Crystal  Space group  Functional  Total magnetic moment per atom [μB/atom]
CrRbTe2  C2/c  TASK  0.00